Calculated properties

At the r2SCAN+rVV10 level, Ga$_2$SiTe$_5$ in Pnnm shows an E$_{form}$ of -0.2 eV atom⁻¹.
At the r2SCAN level, Be$_{11}$Cu$_2$Mn$_3$ in Pm$\bar{3}$m shows a bulk modulus B of 124 GPa.
According to r2SCAN+rVV10, TeS$_2$ (tellurium disulfide) in Ama2 (NSP calculation) has a calculated smallest valence-to-conduction band separation at the same k-point of 1.89 eV.
At the r2SCAN level, SrGeO2 in P1 shows a net spin moment of 0.0 μB/atom.